Calculated properties

Ba3Sn2 (P43212), at 600 kelvin | r2SCAN meta-GGA | a-axis lattice thermal conductivity: 0.43 W/m-K | κph ∥ b: 0.43 W/m-K | lattice thermal conductivity along the c axis: 0.43 W/m-K
ScTiO3 (R-3) | r2SCAN+U | net spin moment: 0.0 Bohr magnetons per atom
Y3GaO6 (Cmc21) | r2SCAN meta-GGA (remark: signs depend on the cell's orientation) | r33^el: 0.43 pm/V | r23^el: -0.23 pm/V | r51^el: -0.28 pm/V | r13^el: -0.28 pm/V | r42^el: -0.22 pm/V
Al3AsSe3 (Cm) | r2SCAN+rVV10 | first moment of the normalized aluminum partial phonon density of states: 309 cm⁻¹ | first moment of the normalized arsenic partial phonon density of states: 180 cm⁻¹ | first moment of the normalized selenium partial phonon density of states: 144 cm⁻¹
tellurium(IV) oxide (TeO2) (P-1), p-type carriers | HSE06 with spin–orbit coupling | thermoelectric power (TEP) at 900 K with doping of 1e+18 per cubic centimetre: 787 uV/K | thermoelectric power (TEP) at 900 K with doping of 1e+19 per cubic centimetre: 588 uV/K | thermoelectric power (TEP) at 900 K with doping of 1e+20 per cubic centimetre: 390 uV/K | thermoelectric power (TEP) at 900 K with doping of 1e+21 per cubic centimetre: 186 uV/K
copper metagermanate (CuGeO3) (C2/m) | r2SCAN+rVV10 | first moment of the normalized copper partial phonon density of states: 206 cm⁻¹ | first moment of the normalized germanium partial phonon density of states: 287 cm⁻¹ | first moment of the normalized oxygen partial phonon density of states: 490 cm⁻¹
MgPt5As (P4/mmm) | r2SCAN meta-GGA | λe-ph: 0.24 | Σλ_ν/λ for the three lowest phonon branches (ν = 1–3): 29 % | superconducting critical temperature Tc: 0.00 K | anisotropic superconducting transition temperature: 0.00 K | electronic specific heat coefficient γ including electron-phonon enhancement: 7.9 mJ/(K² mol of formula units) | spin-summed density of states at the Fermi energy: 0.39 per eV per atom
CuInO(PO4) (Pnma) | r2SCAN and HSE06 | highest longitudinal-optic (LO) polar mode frequency: 1184 cm⁻¹
Zr2N2S (P63/mmc), at 600 kelvin | r2SCAN meta-GGA | phonon frequency below which 50% of the heat is carried for a grain size of 100 nm: 130 cm⁻¹ | phonon frequency below which 90% of the heat is carried for a grain size of 100 nm: 278 cm⁻¹
Ba3FeUS6 (R-3c) | r2SCAN+rVV10 | formation energy relative to the convex hull: 0.0 meV atom⁻¹ | atomization energy per atom: 5.28 eV/atom | ρ_calc: 5.32 g/cm³ | SOC-corrected formation energy: -1.998 eV/atom
Ba2GeSe4 (Ama2) | r2SCAN+rVV10 | isochoric specific heat capacity (298 K): 0.253 kJ/(kg K)
CoIn2GeO6 (R3), at 300 kelvin | r2SCAN+U | intragrain lattice thermal conductivity along a for a grain size of 100 nm: 5.4 W/m-K | intragrain lattice thermal conductivity along b for a grain size of 100 nm: 5.4 W/m-K | c-axis κph within one 100 nm crystallite: 4.9 W/m-K
alpha-YPS (P-1) | r2SCAN meta-GGA | εs: 13
Gd2HfO5 (Pnma) | r2SCAN meta-GGA | isochoric specific heat capacity (298 K): 0.279 kJ/(kg K)
AgMg2InTe4 (I-42m) | r2SCAN and r2SCAN+rVV10 | ordinary refractive index: 2.595 | nc: 2.558
stannite copper magnesium tin selenide | r2SCAN with spin–orbit coupling (remark: The undoped crystal's own electrons and holes change the coefficient by 10 μV/K or more up to 10¹⁸ per cm³ at 300 K, up to 10¹⁹ at 600 K and up to 10²⁰ at 900 K, and the second set's often at heavier doping and lower temperature too. Those values, of which some even have their sign reversed, hang on the gap, and on giving electrons and holes the same relaxation time. r2SCAN usually makes a gap too narrow. HSE06 gives these bands a gap of 0.91 eV) | thermopower S (undoped, T = 300 K): -259 uV/K | thermopower S (undoped, T = 600 K): -122 uV/K | thermopower S (undoped, T = 900 K): -82 uV/K
AgBS2 (I-42d), electrons | HSE06 with spin–orbit coupling | thermoelectric power (TEP) at 900 K with doping of 1e+18 per cubic centimetre: -511 uV/K | thermoelectric power (TEP) at 900 K with doping of 1e+19 per cubic centimetre: -316 uV/K | thermoelectric power (TEP) at 900 K with doping of 1e+20 per cubic centimetre: -142 uV/K
Zn2PdF6 (P-31m) | r2SCAN meta-GGA (remark: without LO-TO splitting) | highest Γ-point phonon frequency: 480 cm⁻¹
ZnInF5 (C2/c) | r2SCAN meta-GGA | isochoric specific heat capacity (298 K): 0.546 kJ/(kg K)
Ag3NbTe2Se2 (Cmm2) | r2SCAN+rVV10 | heat of formation: -0.3 eV/atom
LaMg2TaN4 (Pmn21) | r2SCAN meta-GGA | ε∞: 5.42 | ionic permittivity: 7.37 | refractive index: 2.33 | linear birefringence: 0.138 | sub-bandgap reflectance: 0.159 | electronic polarisability: 17.1 Å³ per formula unit
Sn(PF6)F (P1) | r2SCAN+rVV10 and r2SCAN (remark: signs depend on the cell's orientation) | piezoelectric coefficient d11: -33.9 pC/N | piezoelectric coefficient d12: 2.8 pC/N | piezoelectric coefficient d13: 3.4 pC/N | piezoelectric coefficient d14: 3.6 pC/N | piezoelectric coefficient d15: 24.8 pC/N | piezoelectric coefficient d16: -21.5 pC/N
α-zirconium(II) iodide | HSE06 with spin–orbit coupling | intrinsic carrier concentration ni at T = 600 K: 4.9e+17 cm^-3 | intrinsic carrier concentration ni at T = 900 K: 7.9e+18 cm^-3
Na2VOF4 (C2/c) | r2SCAN+U | lattice vibrational free energy at 50 K: 54 meV atom⁻¹ | lattice vibrational free energy at 100 K: 52 meV atom⁻¹ | lattice vibrational free energy at 200 K: 40 meV atom⁻¹ | lattice vibrational free energy at 298 K: 19 meV atom⁻¹ | lattice vibrational free energy at 600 K: -84 meV atom⁻¹ | lattice vibrational free energy at 1000 K: -276 meV atom⁻¹
beta-lithium orthophosphate (Pmn21) | r2SCAN meta-GGA | isochoric specific heat capacity (298 K): 1.11 kJ/(kg K)
Mg2Al2Te2Se3 (P-3m1) | r2SCAN+rVV10 | one-dimensional rms displacement of Mg atoms at 0 K: 0.064 Å | one-dimensional rms displacement of Al atoms at 0 K: 0.054 Å | one-dimensional rms displacement of Te atoms at 0 K: 0.041 Å | one-dimensional rms displacement of Se atoms at 0 K: 0.046 Å
SrAg2SiS4 (I222) | r2SCAN meta-GGA | stiffness matrix element C11: 111 GPa | stiffness matrix element C12: 48.9 GPa | stiffness matrix element C13: 41.3 GPa | stiffness matrix element C22: 62.9 GPa | stiffness matrix element C23: 35.2 GPa | stiffness matrix element C33: 62.4 GPa
La3Ta2N6 (I4/mmm) | r2SCAN meta-GGA | ħω_ph at 50% of cumulative ρ(77 K): 13 meV
CsNaTiO3 (Cmcm), at 300 K | r2SCAN meta-GGA | Λ_median of heat-carrying phonons: 13 nm | median heat-carrier speed: 2.7 km s⁻¹ | median lifetime of the phonons responsible for heat conduction: 6.6 ps
BaNb7O9 (P4/mmm) | r2SCAN meta-GGA | λe-ph: 0.30 | Σλ_ν/λ for the three lowest phonon branches (ν = 1–3): 2 % | superconducting critical temperature Tc: 0.00 K | anisotropic superconducting transition temperature: 0.14 K | electronic specific heat coefficient γ including electron-phonon enhancement: 11 mJ/(K² mol of formula units) | spin-summed density of states at the Fermi energy: 0.20 per eV per atom
MgP2 (P43212) | r2SCAN meta-GGA (remark: signs depend on the cell's orientation) | electro-optical coefficient r41: 0.06 pm/V
NiCo2F6 (P42/mnm) | r2SCAN+U | lattice vibrational free energy at 50 K: 51 meV atom⁻¹ | lattice vibrational free energy at 100 K: 50 meV atom⁻¹ | lattice vibrational free energy at 200 K: 39 meV atom⁻¹ | lattice vibrational free energy at 298 K: 20 meV atom⁻¹ | lattice vibrational free energy at 600 K: -79 meV atom⁻¹ | lattice vibrational free energy at 1000 K: -267 meV atom⁻¹